Simulation summary

formula	case	method	remark	C_Q(⁷¹Ga) [MHz]
amorphous InGaZnO4 (a-InGaZnO4)	Ga atom (bonded to 4 O; 3.85 Å from the defect) at an O vacancy holding one H (charge +1; as H on metal; the missing O was bonded to 2 Ga and 1 Zn; nearest metals Ga at 1.8 Å, Zn at 1.8 Å, Ga at 2.9 Å, Zn at 3.8 Å and Ga at 3.9 Å)	LAK on r2SCAN geometries	such values missed their lab check; a learned potential made the glass	11.0